Compound; Symmetry; System; Theory; Remark; Result
(101̄0)-oriented hexagonal ZnS surface; -; 10.0 Å slab; DFT (PBE); -; "mean distance to the nearest neighbour 2.296 Å; distance between the film's outermost nuclei 8.107 Å; shortest distance between two atoms 2.225 Å"
TiSnSSe₃; No. 6; atomically thin sheet, number of layers: 2; r2SCAN+D3(BJ); -; "mean distance to the nearest neighbour 2.533 Å; height between the outermost atoms 9.230 Å; mean spacing of the layers 6.124 Å"
(1 1 0)-oriented NaCl-type TbSe surface; -; 4.1 Å slab; DFT (PBEsol); -; "mean distance to the nearest neighbour 2.768 Å; distance between the film's outermost nuclei 2.384 Å; shortest distance between two atoms 2.768 Å"
(1 0 0)-oriented Zr₅C₂N₃ surface; No. 12; 10.9 Å slab; DFT (PBEsol); -; "mean distance to the nearest neighbour 2.187 Å; distance between the film's outermost nuclei 10.08 Å; shortest distance between two atoms 2.102 Å"
(1 0 1)-oriented Co₂B surface; No. 140; 4.8 Å slab; DFT (PBE); -; "mean distance to the nearest neighbour 2.058 Å; distance between the film's outermost nuclei 3.545 Å; shortest distance between two atoms 2.039 Å"
(112̄0)-oriented WC-type MoP surface; -; 6.4 Å slab; DFT (PBEsol); -; "mean distance to the nearest neighbour 2.391 Å; distance between the film's outermost nuclei 5.059 Å; shortest distance between two atoms 2.357 Å"
(0 0 1)-oriented rock-salt BaO surface; -; 8.4 Å slab; r2SCAN meta-GGA; -; "mean distance to the nearest neighbour 2.712 Å; distance between the film's outermost nuclei 5.515 Å; shortest distance between two atoms 2.667 Å"
(1 1 1)-oriented Cs₂TaCl₆ surface; No. 225; 18.4 Å slab; DFT (PBE); -; "mean distance to the nearest neighbour 2.711 Å; distance between the film's outermost nuclei 15.12 Å; shortest distance between two atoms 2.416 Å"
(1 0 0)-oriented VTaO₄ surface; No. 65; 13.2 Å slab; DFT (PBE); -; "mean distance to the nearest neighbour 1.932 Å; distance between the film's outermost nuclei 12.46 Å; shortest distance between two atoms 1.805 Å"
(101̄0)-oriented Fe2P-type Pt₂Ge surface; -; 17.8 Å slab; DFT (PBE); -; "mean distance to the nearest neighbour 2.508 Å; distance between the film's outermost nuclei 15.98 Å; shortest distance between two atoms 2.391 Å"
Ge₄SSe₃; No. 26; atomically thin sheet, number of layers: 2; rev-vdW-DF2; -; "mean distance to the nearest neighbour 2.511 Å; height between the outermost atoms 8.100 Å; mean spacing of the layers 5.461 Å"
(0 0 1)-oriented TiO₂ surface; No. 62; 9.0 Å slab; DFT (PBEsol); -; "mean distance to the nearest neighbour 1.837 Å; distance between the film's outermost nuclei 7.718 Å; shortest distance between two atoms 1.782 Å"
(0001)-oriented rhombohedral In₂O₃ surface; -; 7.3 Å slab; r2SCAN meta-GGA; -; "mean distance to the nearest neighbour 2.067 Å; distance between the film's outermost nuclei 4.949 Å; shortest distance between two atoms 1.990 Å"
(1 0 1)-oriented Bi₂O₂S surface; No. 139; 11.1 Å slab; DFT (PBE); -; "mean distance to the nearest neighbour 2.331 Å; distance between the film's outermost nuclei 9.784 Å; shortest distance between two atoms 2.170 Å"
(0 1 0)-oriented TiVSi₄ surface; No. 38; 6.9 Å slab; DFT-LDA; -; "mean distance to the nearest neighbour 2.419 Å; distance between the film's outermost nuclei 5.514 Å; shortest distance between two atoms 2.357 Å"
Fe₃Al; -; slab model of the (110) surface, thickness ≈ 8 Å, Li substituted for the outermost Fe; DFT (PBE); -; "mean distance to the nearest neighbour 2.518 Å; height between the outermost atoms 7.707 Å; distance from a replaced site to the nearest atom of the rest of the film 2.649 Å"
(112̄0)-oriented TiClF surface; No. 194; 8.1 Å slab; DFT-LDA; -; "mean distance to the nearest neighbour 2.130 Å; distance between the film's outermost nuclei 7.814 Å; shortest distance between two atoms 2.008 Å"
(1 1 0)-oriented GeSiO₄ surface; No. 20; 10.0 Å slab; r2SCAN meta-GGA; -; "mean distance to the nearest neighbour 1.652 Å; distance between the film's outermost nuclei 6.613 Å; shortest distance between two atoms 1.610 Å"
(101̄0)-oriented LaPtIn surface; No. 189; 13.2 Å slab; r2SCAN meta-GGA; -; "mean distance to the nearest neighbour 2.900 Å; distance between the film's outermost nuclei 11.78 Å; shortest distance between two atoms 2.784 Å"
(0 1 0)-oriented Au₂S₃ surface; No. 43; 7.1 Å slab; DFT (PBEsol); doubtful; "mean distance to the nearest neighbour 2.306 Å; shortest distance between two atoms 2.230 Å"
(0 0 1)-oriented TiAu₂ surface; No. 139; 16.9 Å slab; DFT (PBEsol); -; "mean distance to the nearest neighbour 2.777 Å; distance between the film's outermost nuclei 15.46 Å; shortest distance between two atoms 2.759 Å"
Hf₂Te₃S₃; No. 6; atomically thin sheet, number of layers: 2; PBE+D3(BJ); -; "mean distance to the nearest neighbour 2.561 Å; height between the outermost atoms 15.93 Å; mean spacing of the layers 9.444 Å"
CoNi2Si6; P-3m1; (10-10) surface, 6.6 Å film; DFT (PBEsol); -; "mean distance to the nearest neighbour 2.275 Å; distance between the film's outermost nuclei 5.373 Å; shortest distance between two atoms 2.235 Å"
(112̄0)-oriented PbMgSSe surface; No. 160; 8.0 Å slab; DFT (PBEsol); -; "mean distance to the nearest neighbour 2.546 Å; distance between the film's outermost nuclei 6.690 Å; shortest distance between two atoms 2.436 Å"
HfAl; -; slab model of the (112̄0) surface, thickness ≈ 8 Å, Mg substituted for the outermost Al; DFT (PBE); -; "mean distance to the nearest neighbour 2.929 Å; height between the outermost atoms 6.391 Å; distance from a replaced site to the nearest atom of the rest of the film 3.009 Å"
(1 1 0)-oriented chalcopyrite AgGaSe₂ surface; -; 6.3 Å slab; DFT (PBEsol); -; "mean distance to the nearest neighbour 2.412 Å; distance between the film's outermost nuclei 4.985 Å; shortest distance between two atoms 2.314 Å"
(112̄0)-oriented LuYO₃ surface; No. 156; 5.4 Å slab; DFT (PBE); -; "mean distance to the nearest neighbour 2.120 Å; distance between the film's outermost nuclei 4.180 Å; shortest distance between two atoms 2.024 Å"
(1 0 0)-oriented FeCoPd surface; No. 107; 7.2 Å slab; DFT (PBE); -; "mean distance to the nearest neighbour 2.422 Å; distance between the film's outermost nuclei 5.750 Å; shortest distance between two atoms 2.270 Å"
(101̄0)-oriented SrCaMg₄ surface; No. 186; 16.5 Å slab; DFT (PBEsol); -; "mean distance to the nearest neighbour 3.267 Å; distance between the film's outermost nuclei 14.75 Å; shortest distance between two atoms 3.089 Å"
3R-MoSe₂; -; atomically thin sheet, number of layers: 3; PBE+D3(BJ); -; "mean distance to the nearest neighbour 2.529 Å; height between the outermost atoms 16.06 Å; mean spacing of the layers 6.354 Å"
(1 1 1)-oriented vacancy-ordered double perovskite Cs₂MoCl₆ surface; -; 12.2 Å slab; DFT (PBE); -; "mean distance to the nearest neighbour 2.685 Å; distance between the film's outermost nuclei 8.908 Å; shortest distance between two atoms 2.391 Å"
TiMoS₄; No. 6; atomically thin sheet, number of layers: 2; PBE+D3(BJ); -; "mean distance to the nearest neighbour 2.401 Å; height between the outermost atoms 8.948 Å; mean spacing of the layers 5.853 Å"